Si at the Sn position (Si_Sn) in chalcopyrite SnCdP₂ (1 in 8) was studied in r²SCAN, where its unit cell dimension a equals 5.905 angstrom, its c equals 11.44 angstrom, its mean dopant–neighbour distance over the 4 closest atoms equals 2.278 angstrom and its ΔV_atom/V_atom equals -2.248 %.
a (110)-oriented SnSi₃C₂Ge₂ surface (space group Fmm2, no. 42) (12.3 Å film) was studied in LDA, where its computed minimum vertical band gap equals 0.326 eV.
Within r²SCAN, the (11-20) surface of Co3AgCu3 (space group R3m) (6.4 Å film) is found to have a vacuum work function of 4.34 eV.
RbAgH2Br4 (space group I222) was studied in PET-MAD-S 1.6+D3(BJ) (machine-learned potential), where its GH equals 6.83 GPa, its Hill-averaged Young's modulus equals 17.76 GPa, its ν (Hill average) equals 0.300, its longitudinal sound velocity vl (polycrystalline) equals 2.455 km/s, its polycrystalline shear wave velocity equals 1.313 km/s and its elastic-constant Debye temperature TD equals 145.6 K.